Simulation summary

YAu2ZnAl in I-4m2
functional: r²SCAN
spectral width of the indefinite-permittivity range: 0.00 eV
mean imaginary part of the interband dielectric function from 800 to 2500 nm: 27